Y-Al compound YAl6 (P4/nbm), neutral yttrium interstitial, supercell size: 28 atoms, chemical potential limit: Al-rich by hybrid DFT (HSE06) (remark: doubtful: it includes the strain energy of another functional's geometry) => defect formation energy 1.1 eV
RbBeF3 (rubidium beryllium fluoride) (P212121), neutral interstitial hydrogen, vs. pure elements, 40 atoms/cell by DFT (r2SCAN) => defect formation energy 2.4 eV
Fe5Pt3 (Cmmm), neutral Fe vacancy (site 3 of 3), 32-atom cell, Pt-rich by DFT (PBEsol) => defect formation energy 1.5 eV
Ca-Y-Pt compound CaYPt2 (P4/mmm), neutral yttrium-on-platinum antisite, vs. pure elements, 32 atoms/cell by optB88-vdW (remark: doubtful: it includes the strain energy of another functional's geometry) => defect formation energy 3.1 eV
ZrNi5Si (P4/mmm), neutral Ni-on-Si antisite, 28-atom cell, from the pure elements by MACE-MPA-0 (machine-learned potential) => defect formation energy 2.6 eV
La8RuIrPt2 (P2/m), neutral Ru-on-Pt antisite, 24-atom cell, from the pure elements by DFT (r2SCAN) => defect formation energy 1.6 eV
Ag-Zn-In compound Ag5ZnIn (P4/mmm), neutral indium interstitial, vs. pure elements, 28 atoms/cell by DFT (PBEsol) (remark: doubtful: a reported test of magnetic order or of stability may not show what is said of it) => defect formation energy -0.8 eV
La3Y3ScSe8 (R-3m), neutral Sc-on-Se antisite (5-fold site), 30-atom cell, from the pure elements by DFT (r2SCAN) => defect formation energy 4.6 eV
ordered InP0.75Sb0.25 (Pmm2), neutral missing phosphorus atom (site 2 of 2), vs. pure elements, 32 atoms/cell by hybrid DFT (HSE06) (remark: doubtful: it includes the strain energy of another functional's geometry) => defect formation energy 2.9 eV
TlCuSe (P4/nmm), neutral Se vacancy, 24-atom cell, from the pure elements by hybrid DFT (HSE06) (remark: doubtful: it includes the strain energy of another functional's geometry) => defect formation energy 2.1 eV
Mn2CoAl3 (P4/mmm), neutral Co-on-Mn antisite, 24-atom cell, from the pure elements by DFT (r2SCAN) => defect formation energy 0.1 eV
GaAlSe3 (gallium aluminum selenide), neutral missing aluminum atom in a sheet, vs. pure elements, 60 atoms/cell by DFT (PBEsol) (remark: doubtful: the cell isn't fully relaxed) => defect formation energy 4.9 eV
Hg5ZnS6 (mercury zinc sulfide) (P3m1), neutral missing sulfur atom (site 2 of 6), vs. pure elements, 36 atoms/cell by AM05 (remark: doubtful: it includes the strain energy of another functional's geometry) => defect formation energy 1.9 eV
MgMoPd6 (P4/mmm), neutral Mg vacancy, 32-atom cell, from the pure elements by DFT (PBEsol) => defect formation energy 3.2 eV
LiHSe (Cc), neutral missing lithium atom, vs. pure elements, 72 atoms/cell by WC (remark: doubtful: it includes the strain energy of another functional's geometry) => defect formation energy 3.4 eV
Co7Ge (Pmm2), neutral Co vacancy (site 1 of 5), 32-atom cell, Ge-rich by DFT (r2SCAN) => defect formation energy 1.9 eV
Lu2Si2O7 (P41212), neutral O vacancy (site 3 of 4), 44-atom cell, from the pure elements by hybrid DFT (HSE06) => defect formation energy 6.0 eV
ScZr2InN (scandium zirconium indium nitride) (P4/mmm), neutral scandium-on-zirconium antisite, vs. pure elements, 30 atoms/cell by DFT (r2SCAN) => defect formation energy -0.6 eV
fluorite-type PuH2, neutral interstitial carbon, supercell size: 24 atoms, chemical potential limit: H-rich by DFT (LDA) (remark: not the ground state; doubtful: it includes the strain energy of another functional's geometry) => defect formation energy -0.1 eV
TaNb2WSe8 (Pmm2), neutral Ta interstitial, 24-atom cell, from the pure elements by r²SCAN+D3(BJ) => defect formation energy -0.5 eV
Hf2TiGeO8 (P2/m), neutral titanium-on-hafnium antisite, vs. pure elements, 24 atoms/cell by DFT (r2SCAN) => defect formation energy 1.2 eV
Ta-W-Mo compound TaW2Mo4 (I4mm), neutral tantalum-on-tungsten antisite (8-fold site), vs. pure elements, 35 atoms/cell by DFT (PBEsol) => defect formation energy -0.5 eV
HfRu2FeC (hafnium ruthenium iron carbide) (P4/mmm), neutral missing iron atom, vs. pure elements, 30 atoms/cell by DFT (PBEsol) => defect formation energy 1.9 eV
Y2SiS (I41/amd), neutral missing yttrium atom, vs. pure elements, 32 atoms/cell by r²SCAN+SOC (remark: doubtful: it includes the strain energy of another functional's geometry) => defect formation energy 5.4 eV
InGa2P3 (P2), neutral Ga vacancy (site 2 of 3), 24-atom cell, from the pure elements by r²SCAN+rVV10 => defect formation energy 4.5 eV
Sc-Pd-Ag compound Sc2PdAg (Fm-3m), neutral missing silver atom, vs. pure elements, 32 atoms/cell by optB88-vdW (remark: doubtful: it includes the strain energy of another functional's geometry) => defect formation energy 1.1 eV
Ag-Zn-Al compound Ag3Zn4Al4 (P-1), neutral zinc-on-aluminum antisite (next to 4 Ag, 3 Al and 5 Zn), vs. pure elements, 33 atoms/cell by DFT (r2SCAN) => defect formation energy 0.0 eV
La-Pd-Au compound La5Pd2Au (I4/mcm), neutral missing gold atom, vs. pure elements, 32 atoms/cell by r²SCAN+SOC (remark: doubtful: it includes the strain energy of another functional's geometry) => defect formation energy 2.4 eV
Ti2AgAl3 (R-3m), neutral Ag vacancy, 24-atom cell, from the pure elements by DFT (r2SCAN) (remark: doubtful) => defect formation energy 0.9 eV
Ba3Ge4 (Cmmm), neutral Ge vacancy (site 1 of 4), 28-atom cell, Ba-rich by DFT (LDA) (remark: doubtful: it includes the strain energy of another functional's geometry) => defect formation energy 0.2 eV
Nb-Au compound Nb13Au3 (Pmmm), neutral missing niobium atom (site 4 of 6), supercell size: 32 atoms, chemical potential limit: Nb-rich by r²SCAN+rVV10 => defect formation energy 3.1 eV
Ti2V2GeSi (P4mm), neutral Ge-on-Ti antisite (next to 4 Ge and 1 Si), 24-atom cell, from the pure elements by vdW-DF3-opt2 => defect formation energy 3.4 eV